Computed values

monoclinic Rb2V4O9 [No. 12]
functional: r2SCAN
calculated band gap: 0.0 eV

hexagonal LiAlAsCl7 [No. 186]
functional: HSE06
calculated band gap: 4.7 eV

cubic NaNiF3 [No. 221]
functional: HSE06
calculated band gap: 5.9 eV

tetragonal Sr2ThTe4 [No. 122]
functional: HSE06
calculated band gap: 1.9 eV

monoclinic Mg(N3)2 [No. 10]
functional: r2SCAN
calculated band gap: 2.8 eV

orthorhombic LiEuBi [No. 62]
functional: r²SCAN+rVV10
calculated band gap: 0.0 eV

orthorhombic ReOs6 [No. 62]
functional: r2SCAN
calculated band gap: 0.0 eV

MnRh [Pm-3m]
functional: r²SCAN+rVV10
calculated band gap: 0.0 eV